Simulation summary

MoCl5 adsorbed on a full inhibitor layer of imidazole (bound by imidazole → C3H3N2* + ½ H2; 5.9 per nm²) on clean Mo(110) (supercell area of 1.54 nm²) was studied in transition-state theory on r2SCAN+rVV10 (remark: not checked against measurements; each molecule is taken to wait as the bound ion; the adsorbed precursor is ionized, so this holds only at about one per cell; with estimated vibrations), where its E$_{a}$(molecular desorption, 400 °C) in the Arrhenius rate law equals 3.84 eV, its log10 of the attempt frequency for molecular desorption in s⁻¹ at 400 °C equals 16.8, its lg(k$_{des}$/s⁻¹), molecular desorption, T = 250 °C equals -20.2, its lg(k$_{des}$/s⁻¹), molecular desorption, T = 400 °C equals -11.9 and its lg(k$_{des}$/s⁻¹), molecular desorption, T = 550 °C equals -6.7.
Bis(ethylbenzene)molybdenum adsorbed on a full inhibitor layer of (dimethylamino)trimethylsilane (bound by SiMe3(NMe2) + H* → SiC3H9* + C2H7N; 2.7 per nm²), less one molecule per cell, on non-crystalline Al$_{2}$O$_{3}$ with 7.2 surface OH groups per square nanometer (supercell area of 1.11 nm²) was studied in transition-state theory on rev-vdW-DF2//r2SCAN+rVV10 (remark: not checked against measurements; crowded by its periodic images; one patch of a glass that a learned potential made; the slab has a lower form; with estimated vibrations), where its E$_{a}$(molecular desorption, 250 °C) in the Arrhenius rate law equals 0.72 eV, its lg(k$_{des}$/s⁻¹), molecular desorption, T = 150 °C equals 9.9, its lg(k$_{des}$/s⁻¹), molecular desorption, T = 250 °C equals 11.6 and its lg(k$_{des}$/s⁻¹), molecular desorption, T = 350 °C equals 12.6.
Within transition-state theory on optB88-vdW//r2SCAN+rVV10, thiophene adsorbed on bare TiN(100) (1.16 nm² cell) (remark: not checked against measurements) is found to have an E$_{a}$(molecular desorption, 250 °C) in the Arrhenius rate law of 1.02 eV, a lg(k$_{des}$/s⁻¹), molecular desorption, T = 150 °C of 6.0, a lg(k$_{des}$/s⁻¹), molecular desorption, T = 250 °C of 8.4, a lg(k$_{des}$/s⁻¹), molecular desorption, T = 350 °C of 9.9 and a lg(k$_{des}$/s⁻¹), molecular desorption, T = 450 °C of 11.0.
Within transition-state theory on optB88-vdW//r2SCAN+rVV10, dicarbonyl(cyclopentadienyl)(ethyl)ruthenium adsorbed on non-crystalline TiO$_{2}$ with 4.1 surface OH groups per square nanometer (supercell area of 1.46 nm²) (remark: not checked against measurements; one patch of a glass that a learned potential made) is found to have an E$_{a}$(molecular desorption, 250 °C) in the Arrhenius rate law of 1.05 eV, a lg(k$_{des}$/s⁻¹), molecular desorption, T = 150 °C of 5.5, a lg(k$_{des}$/s⁻¹), molecular desorption, T = 250 °C of 7.9, a lg(k$_{des}$/s⁻¹), molecular desorption, T = 350 °C of 9.5 and a lg(k$_{des}$/s⁻¹), molecular desorption, T = 450 °C of 10.6.
Within transition-state theory on r2SCAN+rVV10, HfCl4 adsorbed on clean Ir(111) (supercell area of 1.02 nm²) is found to have an E$_{a}$(molecular desorption, 250 °C) in the Arrhenius rate law of 2.18 eV, a log10 of the attempt frequency for molecular desorption in s⁻¹ at 250 °C of 17.5, a lg(k$_{des}$/s⁻¹), molecular desorption, T = 150 °C of -8.5, a lg(k$_{des}$/s⁻¹), molecular desorption, T = 250 °C of -3.5, a lg(k$_{des}$/s⁻¹), molecular desorption, T = 350 °C of -0.2 and a lg(k$_{des}$/s⁻¹), molecular desorption, T = 450 °C of 2.3.
Within transition-state theory on rev-vdW-DF2//r2SCAN+rVV10, RuO4 adsorbed on a full inhibitor layer of butanoic acid (bound by nPrCOOH → C4H7O2* + ½ H2; 6.1 per nm²) on bare Cu(111) (1.48 nm² cell) (remark: not checked against measurements; it binds more strongly between the inhibitors; the adsorbed precursor is ionized, so this holds only at about one per cell; with estimated vibrations) is found to have an E$_{a}$(molecular desorption, 250 °C) in the Arrhenius rate law of 0.44 eV, a lg(k$_{des}$/s⁻¹), molecular desorption, T = 150 °C of 10.2, a lg(k$_{des}$/s⁻¹), molecular desorption, T = 250 °C of 11.2 and a lg(k$_{des}$/s⁻¹), molecular desorption, T = 350 °C of 11.8.
MoOF4 adsorbed on hydroxylated monoclinic ZrO$_{2}$($\bar{1}$11) facet bearing 4.5 bridging OH groups per square nanometer (supercell area of 1.33 nm²) was studied in transition-state theory on ωB97M-V//r2SCAN+rVV10 (remark: not checked against measurements; includes a rearrangement of the surface), where its E$_{a}$(molecular desorption, 250 °C) in the Arrhenius rate law equals 3.03 eV, its lg(k$_{des}$/s⁻¹), molecular desorption, T = 150 °C equals -17.8, its lg(k$_{des}$/s⁻¹), molecular desorption, T = 250 °C equals -10.8, its lg(k$_{des}$/s⁻¹), molecular desorption, T = 350 °C equals -6.2 and its lg(k$_{des}$/s⁻¹), molecular desorption, T = 450 °C equals -2.8.
Within transition-state theory on r2SCAN+rVV10, MoCl5 adsorbed on a full inhibitor layer of ethanol (bound by EtOH + OH* → C2H5O* + H2O; 5.9 per nm²) on non-crystalline HfO$_{2}$ with 6.7 surface OH groups per square nanometer (supercell area of 1.19 nm²) (remark: not checked against measurements; one patch of a glass that a learned potential made; with estimated vibrations) is found to have an E$_{a}$(molecular desorption, 400 °C) in the Arrhenius rate law of 0.55 eV, a log10 of the attempt frequency for molecular desorption in s⁻¹ at 400 °C of 16.5, a lg(k$_{des}$/s⁻¹), molecular desorption, T = 250 °C of 11.3, a lg(k$_{des}$/s⁻¹), molecular desorption, T = 400 °C of 12.5 and a lg(k$_{des}$/s⁻¹), molecular desorption, T = 550 °C of 13.2.
Within transition-state theory on r2SCAN+rVV10, MoO2Cl2 adsorbed on a full inhibitor layer of trimethoxy(propyl)silane (bound by Si(nPr)(OMe)3 → SiC6H15O3* + ½ H2; 1.9 per nm²) on bare Ru(0001) (1.57 nm² cell) (remark: not checked against measurements; it binds more strongly between the inhibitors; the adsorbed precursor is ionized, so this holds only at about one per cell; with estimated vibrations) is found to have an E$_{a}$(molecular desorption, 400 °C) in the Arrhenius rate law of 0.86 eV, a log10 of the attempt frequency for molecular desorption in s⁻¹ at 400 °C of 16.4, a lg(k$_{des}$/s⁻¹), molecular desorption, T = 250 °C of 8.1, a lg(k$_{des}$/s⁻¹), molecular desorption, T = 400 °C of 10.0 and a lg(k$_{des}$/s⁻¹), molecular desorption, T = 550 °C of 11.1.
MoO2Cl2 adsorbed on a full inhibitor layer of butanoic acid (bound by nPrCOOH + NH2* → C4H7O2* + NH3; 4.3 per nm²), less one molecule per cell, on amorphous Si$_{3}$N$_{4}$ surface with 4.3 NH$_{2}$ nm⁻² and 4.3 NH nm⁻² (supercell area of 1.16 nm²) was studied in transition-state theory on r2SCAN+rVV10 (remark: not checked against measurements; one patch of a glass that a learned potential made; the slab has a lower form; with estimated vibrations), where its E$_{a}$(molecular desorption, 400 °C) in the Arrhenius rate law equals 0.87 eV, its log10 of the attempt frequency for molecular desorption in s⁻¹ at 400 °C equals 17.8, its lg(k$_{des}$/s⁻¹), molecular desorption, T = 250 °C equals 9.4, its lg(k$_{des}$/s⁻¹), molecular desorption, T = 400 °C equals 11.3 and its lg(k$_{des}$/s⁻¹), molecular desorption, T = 550 °C equals 12.5.
Within transition-state theory on optB88-vdW//r2SCAN+rVV10, Mo(CO)6 adsorbed on dried amorphous SiO$_{2}$ with 1.4 × 10¹⁴ free OH/cm² and strained, exposed surface Si (supercell area of 1.45 nm²) (remark: not checked against measurements; one patch of a glass that a learned potential made; the slab has a lower form) is found to have an E$_{a}$(molecular desorption, 250 °C) in the Arrhenius rate law of 0.72 eV, a lg(k$_{des}$/s⁻¹), molecular desorption, T = 150 °C of 8.5, a lg(k$_{des}$/s⁻¹), molecular desorption, T = 250 °C of 10.2, a lg(k$_{des}$/s⁻¹), molecular desorption, T = 350 °C of 11.3 and a lg(k$_{des}$/s⁻¹), molecular desorption, T = 450 °C of 12.1.
Bis(ethylcyclopentadienyl)ruthenium adsorbed on a full inhibitor layer of aniline (bound by aniline → C6H6N* + ½ H2; 2.0 per nm²), less one molecule per cell, on bare W(110) (1.48 nm² cell) was studied in transition-state theory on r2SCAN+rVV10 (remark: not checked against measurements; with estimated vibrations), where its E$_{a}$(molecular desorption, 250 °C) in the Arrhenius rate law equals 3.60 eV, its log10 of the attempt frequency for molecular desorption in s⁻¹ at 250 °C equals 18.7, its lg(k$_{des}$/s⁻¹), molecular desorption, T = 150 °C equals -24.2, its lg(k$_{des}$/s⁻¹), molecular desorption, T = 250 °C equals -16.0 and its lg(k$_{des}$/s⁻¹), molecular desorption, T = 350 °C equals -10.5.